Simulation summary

* a Ti vacancy in a stack of monoclinic HfO2(010) between TiN(001) electrodes with 3.7 more O per nm², in the electrode's outer plane at interface 1, at a site bonded to 5 N + 1 O, 9.4×10¹³ per cm²: DFT (r2SCAN) (remark: one site in one model; only its sign was checked against measurements) electron Schottky barrier shift (positive if the effective work function rises) -0.03 eV
* θ-aluminum(III) oxide [C2/m], interstitial hydrogen paired with fluorine on the oxygen site, charge 0, at a 3-fold site of O, C1 symmetry, local vibrational mode: the 2nd highest of 3: DFT (r2SCAN) harm. freq. 1698 cm-1, harmonic frequency with the defect's H replaced by D 1221 cm-1
* Cl-terminated Si(100)-(2×1) (one Cl per dimer atom), reacted N2O (split into N2 (with no bond to the surface) and O (on Si)), adsorption density 0.85 nm⁻²: r2SCAN on r2SCAN+rVV10 geometries (remark: other products may be lower) change in the vacuum energy level from the adsorbate-free to the adsorbate-covered surface -0.01 eV
* amorphous Ga2O3, Ga atom (neighbours O at 1.81, 1.85, 1.89 and 1.90 Å; nearest metal Ga at 2.91 Å; 4.27 Å from the defect) at an O vacancy (charge +1; the missing O was bonded to 3 Ga; nearest metals Ga at 1.8 Å, Ga at 1.9 Å, Ga at 2.6 Å, Ga at 3.1 Å and Ga at 3.5 Å): HSE06 on r2SCAN geometries (remark: a learned potential made the glass; this form is never the stable one in HSE06) s contribution to the local spin moment in the PAW sphere 0.006 electrons, p component of the local spin magnetization in the PAW sphere 0.006 electrons, spin-up minus spin-down d occupation in the atom's PAW sphere 0.001 electrons
* O interstitial defect in amorphous InGaZnO4, peroxide when q = 0, with d(O–Ga) = 1.95, 2.16 Å for one O, d(O–Zn) = 1.99 Å and d(O–Ga) = 2.03 Å for the other: HISS (remark: a learned potential made the glass; not checked against measurements, and a related check on crystals missed; one site in one model; includes a lasting rearrangement of the glass) charge-state transition level (0/-2) under the CBM 0.83 eV, charge-state transition level (0/-2) referenced to the VBM 2.72 eV
* α-cristobalite SiO2(101) with 2.4 OSiMe3 and 2.4 OH per nm², C atom (bonded to 3 H and C; one of 2 alike) of intact adsorbed AlMe2(OiPr), coverage 0.61 per nm²: HSE06 ΔSCF on r2SCAN+rVV10 geometries (remark: its lab check passed, but had no case like this; one of several forms of this termination) C 1s BE (vs. E_vac of the adsorbate-free surface, one-point calibration to experiment) 288.97 eV
* the first transition state in the aqueous cleavage of the Si-O bond of SiF2-O in the ring SiF2O(SiH2O)2 (a cluster model of strained SiO2) by acid hydrolysis with H3O⁺, 3 further explicit waters, etchant at 1 mol/L, associative path; at this point: Si-O forms: ωB97M-V/SMD//B3LYP-D4 Wiberg bond index (WBI) for the Si-O bond to the departing group 0.73, intrinsic atomic orbital (IAO) charge on the Si center 2.00 e, leaving-oxygen IAO charge -1.01 e, WBI(Si–O, forming) 0.23
* amorphous In-Ga oxide (In:Ga = 1:1), Ga atom (with a share of the trapped electrons; neighbours O at 1.86, 1.87 and 1.94 Å; nearest metal In at 2.53 Å; 2.6 Å from the defect) at interstitial H (charge -1; as a hydroxyl; nearest metals Ga at 2.6 Å, In at 2.6 Å, In at 2.6 Å, In at 2.7 Å and In at 3.2 Å): DFT (r2SCAN) (remark: a learned potential made the glass; it may ionize in a larger cell; metals trap two of the electrons, and in HSE06 such forms are almost never as stable as charge +1) increase in s-electron count within the atomic sphere relative to the same atom without the defect 0.11
* Ge (Fd-3m) substitutionally doped with 1.4×10²¹ cm⁻³ In (3.12 at.%), periodic dopants in the neutral charge state, undoped r2SCAN lattice vectors, spin-orbit effects omitted, bottom of the conduction band taken at L: LAK on r2SCAN geometries (remark: the same calculation in HSE06 missed its lab check) absorption-edge blueshift 0.720 eV, hole Drude effective mass 0.329 mₑ, unscreened plasma frequency 2.39 eV
* amorphous In-Ga-Zn oxide (In:Ga:Zn = 1:3:6), O atom (bonded to 1 Ga and 3 Zn; 3.78 Å from the defect) at interstitial H (charge +1; as a hydroxyl; nearest metals Zn at 2.4 Å, Ga at 2.4 Å, Ga at 2.5 Å, Ga at 2.5 Å and Zn at 2.6 Å): DFT (r2SCAN) (remark: such values missed their lab check; a learned potential made the glass; includes a lasting rearrangement of the glass) nuclear quadrupole coupling constant C_Q of ¹⁷O 2.76 MHz, electric field gradient asymmetry parameter 0.78
* amorphous In2O3, In atom (bonded to 6 O; 2.90 Å from the defect) at interstitial H (charge -1; as a hydroxyl; nearest metals In at 2.6 Å, In at 2.7 Å, In at 2.8 Å, In at 2.9 Å and In at 3.0 Å): HSE06 on r2SCAN geometries (remark: such values missed their lab check, which had only other elements; a learned potential made the glass; metals trap two of the electrons, and in HSE06 such forms are almost never as stable as charge +1; includes a lasting rearrangement of the glass; the sign means little, as η is near 1) ¹¹⁵In C_Q 199 MHz
* niobium palladium sulfide (Nb2PdS6) [C2/m], crystal structure from r²SCAN, cell edges b, c, a in order of increasing length: r2SCAN + Boltzmann transport with a constant relaxation time (remark: this method missed its lab check on Hall coefficients for a constant mean free path; without dispersion, so weakly bound layers or chains may lie too far apart; it has a gap, or nearly one, in some functional, so may be no metal; the mean Hall coefficient's sign depends on the scattering that is assumed; so anisotropic that a polycrystal's value can lie far from the mean; numerically unsure, as it hardly conducts in one direction) ordinary ⟨RH⟩ (295 K, B → 0, orientation average) 34.6 ×10⁻¹⁰ m³/C